First-principles data

We ran PET-OMat-S (machine-learned potential) on Ir4PtCu in Amm2 and found that its volume per atom is 14.4 Å³/atom.